{"compound": "Sr4Rh7P6", "space_group": "No. 229", "method": "DFT-r2SCAN", "density of states at the Fermi level [per eV per atom]": 0.26}
{"compound": "SrAu3Ga4", "space_group": "No. 123", "method": "DFT-r2SCAN", "density of states at the Fermi level [per eV per atom]": 0.34}
{"compound": "Mn3Pd3Pt2", "space_group": "No. 65", "method": "DFT-r2SCAN", "density of states at the Fermi level [per eV per atom]": 0.41}
{"compound": "AgSn2TeSe2", "space_group": "Cmc21", "method": "r2SCAN+rVV10", "density of states at the Fermi level [per eV per atom]": 0.41}
{"compound": "Sr2Mg4Ga3Al", "space_group": "No. 115", "method": "DFT-r2SCAN", "density of states at the Fermi level [per eV per atom]": 0.48}
{"compound": "MnCo3", "space_group": "Pmmn", "method": "DFT-r2SCAN", "density of states at the Fermi level [per eV per atom]": 0.86}
{"compound": "YPd3B", "space_group": "No. 99", "method": "DFT-r2SCAN", "density of states at the Fermi level [per eV per atom]": 0.20}
{"compound": "La12Co6Sn", "space_group": "No. 204", "method": "DFT-r2SCAN", "density of states at the Fermi level [per eV per atom]": 0.63}
{"compound": "Eu3Ge2As4", "space_group": "No. 14", "method": "r2SCAN+rVV10", "density of states at the Fermi level [per eV per atom]": 0.40}
{"compound": "Mg3CuGa2", "space_group": "No. 72", "method": "DFT-r2SCAN", "density of states at the Fermi level [per eV per atom]": 0.28}
{"compound": "Sc4NiSi8", "space_group": "Pmm2", "method": "DFT-r2SCAN", "density of states at the Fermi level [per eV per atom]": 0.27}
{"compound": "Hf2ZrGe", "space_group": "Cmcm", "method": "DFT-r2SCAN", "density of states at the Fermi level [per eV per atom]": 0.69}
{"compound": "TaRhAu2", "space_group": "Pmma", "method": "DFT-r2SCAN", "density of states at the Fermi level [per eV per atom]": 0.29}
{"compound": "Cu2VSe4", "space_group": "No. 111", "method": "r2SCAN+rVV10", "density of states at the Fermi level [per eV per atom]": 0.77}
{"compound": "Hf2Mo4Ga3C3", "space_group": "No. 15", "method": "DFT-r2SCAN", "density of states at the Fermi level [per eV per atom]": 0.46}
{"compound": "V5FeSi2", "space_group": "No. 115", "method": "DFT-r2SCAN", "density of states at the Fermi level [per eV per atom]": 0.52}
{"compound": "Sc2Pt3AuSi4", "space_group": "P-4m2", "method": "DFT-r2SCAN", "density of states at the Fermi level [per eV per atom]": 0.36}
{"compound": "Mn3BrCl7", "space_group": "No. 156", "method": "r2SCAN+U+rVV10", "density of states at the Fermi level [per eV per atom]": 0.66}
{"compound": "LaYMgAg", "space_group": "No. 216", "method": "DFT-r2SCAN", "density of states at the Fermi level [per eV per atom]": 1.03}
{"compound": "La3Ni7Cu2", "space_group": "No. 166", "method": "DFT-r2SCAN", "density of states at the Fermi level [per eV per atom]": 0.61}
{"compound": "Ti2Ge", "space_group": "I4/mcm", "method": "DFT-r2SCAN", "density of states at the Fermi level [per eV per atom]": 0.43}
{"compound": "Na2ZnF5", "space_group": "No. 71", "method": "DFT-r2SCAN", "density of states at the Fermi level [per eV per atom]": 0.24}
{"compound": "CuAg2Zn9", "space_group": "P-1", "method": "DFT-r2SCAN", "density of states at the Fermi level [per eV per atom]": 0.21}
{"compound": "Y2SeS", "space_group": "No. 166", "method": "DFT-r2SCAN", "density of states at the Fermi level [per eV per atom]": 0.33}